Computed values

When CaIrGe2 (Cmcm) is calculated with derived from our DFT code (r2SCAN) and from the RPA on formation and cohesion (on r2SCAN's orbitals), the disagreement between the RPA's formation energy and the functional's is 0.10 eV per atom.

We ran derived from our DFT code (r2SCAN) and from the RPA on formation and cohesion (on r2SCAN's orbitals) on NiIn2 (Fm-3m) and found that its disagreement between the RPA's formation energy and the functional's is 0.03 eV per atom.

We ran derived from our DFT code (r2SCAN) and from the RPA on formation and cohesion (on r2SCAN's orbitals) on nitratine (NaNO3) (R-3c) and found that its disagreement between the RPA's formation energy and the functional's is 0.07 eV per atom.

When Ti5Si3C (P63/mcm) is calculated with derived from our DFT code (r2SCAN) and from the RPA on formation and cohesion (on r2SCAN's orbitals), the disagreement between the RPA's formation energy and the functional's is 0.07 eV per atom.

We ran derived from our DFT code (r2SCAN) and from the RPA on formation and cohesion (on r2SCAN's orbitals) on Zr2(CN2)N2 (P6_3/mmc) and found that its disagreement between the RPA's formation energy and the functional's is 0.18 eV per atom.

When half-Heusler HfIrAs is calculated with derived from VASP (r2SCAN) and from the RPA on formation and cohesion (on r2SCAN's orbitals), the disagreement between the RPA's formation energy and the functional's is 0.11 eV per atom.

When BaIn2 (Imma) is calculated with derived from our DFT code (r2SCAN) and from the RPA on formation and cohesion (on r2SCAN's orbitals), the disagreement between the RPA's formation energy and the functional's is 0.09 eV per atom.

When CoScO3 (Pnma) is calculated with derived from our DFT code (r2SCAN) and from the RPA on formation and cohesion (on r2SCAN's orbitals), the disagreement between the RPA's formation energy and the functional's is 0.05 eV per atom.

When SrHfAs2 (R-3m) is calculated with derived from our DFT code (r2SCAN) and from the RPA on formation and cohesion (on r2SCAN's orbitals), the disagreement between the RPA's formation energy and the functional's is 0.11 eV per atom.

When LaCuAl (P-62m) is calculated with derived from VASP (BEEF-vdW) and from the RPA on formation and cohesion (on r2SCAN's orbitals), the disagreement between the RPA's formation energy and the functional's is 0.01 eV per atom.

We ran derived from VASP (r2SCAN) and from the RPA on formation and cohesion (on r2SCAN's orbitals) on CaSiP2 (I-42d) and found that its disagreement between the RPA's formation energy and the functional's is 0.03 eV per atom.

We ran derived from our DFT code (r2SCAN) and from the RPA on formation and cohesion (on r2SCAN's orbitals) on AgHg2GaS4 (I-4) and found that its disagreement between the RPA's formation energy and the functional's is 0.00 eV per atom.

When Ni3CuAl4 (P4/mmm) is calculated with derived from our DFT code (r2SCAN) and from the RPA on formation and cohesion (on r2SCAN's orbitals), the disagreement between the RPA's formation energy and the functional's is 0.05 eV per atom.

When HfIrAl (Pnma) is calculated with derived from VASP (r2SCAN) and from the RPA on formation and cohesion (on r2SCAN's orbitals), the disagreement between the RPA's formation energy and the functional's is 0.10 eV per atom.